We ran DFT (r2SCAN) on NaY12Zr2MoO24 (space group R-3) and found that its elastic shear modulus is 61 GPa and its elastic modulus (E) is 160 GPa.
We ran r2SCAN+rVV10 on ordered W<sub>0.5</sub>Mo<sub>0.5</sub>O<sub>3</sub> (space group Pmn2<sub>1</sub>) and found that its elastic shear modulus is 55 GPa and its elastic modulus (E) is 130 GPa.
We ran DFT (PBEsol) on Hf<sub>10</sub>Ga<sub>3</sub>PbSnC<sub>6</sub> (space group P3m1) and found that its elastic shear modulus is 100 GPa and its elastic modulus (E) is 242 GPa.
When Ca<sub>3</sub>Y<sub>7</sub>Ge<sub>6</sub> (space group P312) is calculated with DFT (r2SCAN), the elastic shear modulus is 50 GPa and the elastic modulus (E) is 118 GPa.
When WSb2O6 (space group P21/c) is calculated with DFT (r2SCAN), the elastic shear modulus is 50 GPa and the elastic modulus (E) is 121 GPa.
When LiPb<sub>4</sub>GdTh<sub>6</sub>Cl<sub>36</sub> (space group P1) is calculated with r2SCAN+rVV10, the elastic shear modulus is 7 GPa and the elastic modulus (E) is 19 GPa.
When Ni2TiO4 (space group Fd-3m) is calculated with r2SCAN+U+rVV10, the elastic shear modulus is 74 GPa and the elastic modulus (E) is 198 GPa.
We ran DFT (r2SCAN) on hexagonal YAlO3 (space group P63/mmc) and found that its elastic shear modulus is 90 GPa and its elastic modulus (E) is 233 GPa.
We ran r2SCAN+U on CrAlSbO6 (space group P4_2nm) and found that its elastic shear modulus is 111 GPa and its elastic modulus (E) is 288 GPa.
We ran DFT (r2SCAN) on CoRuGa<sub>2</sub> (space group Fm-3m) and found that its elastic shear modulus is 97 GPa and its elastic modulus (E) is 247 GPa.
When Y<sub>3</sub>Bi<sub>13</sub>O<sub>24</sub> (space group R3) is calculated with DFT (r2SCAN), the elastic shear modulus is 31 GPa and the elastic modulus (E) is 77 GPa.
We ran DFT (r2SCAN) on SrCaFe<sub>2</sub>O<sub>5</sub> (space group P2<sub>1</sub>2<sub>1</sub>2<sub>1</sub>) and found that its elastic shear modulus is 58 GPa and its elastic modulus (E) is 152 GPa.